{"compound": "orthorhombic NaAlTe₂", "space_group": "Pna2₁", "method": "r²SCAN+rVV10", "density [g/cm³]": 4.02, "cohesive energy [eV/atom]": 3.26}